Task: estimate the r²SCAN result for one helium atom introduced into the amorphous Ta36Si14N50 structure (mean of the model structures) (remark: not checked against measurements; a cell of the glass isn't fully settled; the settled glass's own saddles weren't calculated, which makes the barrier unsure; a learned potential made the glass).
Answer: zero-point correction to the activation energy of permeation (from He gas) 0.10 eV